Formula; Case; Method; Remark; Result
CH2CO* → CH2* + CO* on Rh(211); -; harmonic transition-state theory on rev-vdW-DF2; this method missed its lab check on barriers; "log₁₀ of the forward rate constant k_f (s⁻¹) at 200 °C 10.7; log₁₀ of the forward rate constant k_f (s⁻¹) at 300 °C 11.4; log₁₀ of the forward rate constant k_f (s⁻¹) at 400 °C 11.9; log10 of the reverse rate constant in s⁻¹ at 300 °C, per site at unit coverages 3.4; log10 of the probability of reaction per surface impingement from the gas at 300 °C 0.0"
BH3* → BH2* + H* on Mo(110) precovered with 10.7 F/nm²; 1.12 nm² cell; harmonic transition-state theory on RPBE//rev-vdW-DF2; "the layer rearranges into a higher form than its reference, and a lower one may exist; the layer has a lower arrangement that the search missed"; "log₁₀ of the forward rate constant k_f (s⁻¹) at 200 °C 11.8; log₁₀ of the forward rate constant k_f (s⁻¹) at 300 °C 12.1; log₁₀ of the forward rate constant k_f (s⁻¹) at 400 °C 12.2; log10 of the reverse rate constant in s⁻¹ at 300 °C, per site at unit coverages 8.7"
surface reaction IrCl(CO)3* + Si* ⟶ Ir(CO)3* + SiCl* on the Ir(111) slab; -; harmonic transition-state theory on RPBE//rev-vdW-DF2; -; "log10 of the forward rate coefficient in s⁻¹ per surface site at 200 °C, for unit coverages of the reactants 9.5; log10 of the forward rate coefficient in s⁻¹ per surface site at 300 °C, for unit coverages of the reactants 10.1; log10 of the forward rate coefficient in s⁻¹ per surface site at 400 °C, for unit coverages of the reactants 10.5; log10 of the reverse rate constant in s⁻¹ at 300 °C, per site at unit coverages -2.0"
chd ligand loss on Ru(0001) (Ru(C6H6)(chd)* → Ru(C6H6)* + chd*); chd: 1,3-cyclohexadiene; harmonic transition-state theory on r²SCAN+rVV10//rev-vdW-DF2; "the same calculation in rev-vdW-DF2 missed its lab check on barriers; the path may rise further; only an estimate, as no saddle converged"; "log₁₀ of the forward rate constant k_f (s⁻¹) at 200 °C -2.4; log₁₀ of the forward rate constant k_f (s⁻¹) at 300 °C 0.3; log₁₀ of the forward rate constant k_f (s⁻¹) at 400 °C 2.2; log10 of the reverse rate constant in s⁻¹ at 300 °C, per site at unit coverages -21.5; log10 of the probability of reaction per surface impingement from the gas at 300 °C 0.0"
the reaction NH* → H* + N* on Al/Ir-terminated IrAl(110); -; harmonic transition-state theory on rev-vdW-DF2; this method missed its lab check on barriers; "log₁₀ of the forward rate constant k_f (s⁻¹) at 200 °C -1.6; log₁₀ of the forward rate constant k_f (s⁻¹) at 300 °C 1.1; log₁₀ of the forward rate constant k_f (s⁻¹) at 400 °C 2.9; log10 of the reverse rate constant in s⁻¹ at 300 °C, per site at unit coverages 2.7"
the reaction SiCl2SiCl3* → SiCl3* + SiCl2* on Si-terminated C49-TiSi2(021) (axes a < c < b); -; harmonic transition-state theory on rev-vdW-DF2; this method missed its lab check on barriers; "log₁₀ of the forward rate constant k_f (s⁻¹) at 200 °C 6.9; log₁₀ of the forward rate constant k_f (s⁻¹) at 300 °C 7.9; log₁₀ of the forward rate constant k_f (s⁻¹) at 400 °C 8.6; log10 of the reverse rate constant in s⁻¹ at 300 °C, per site at unit coverages 2.4"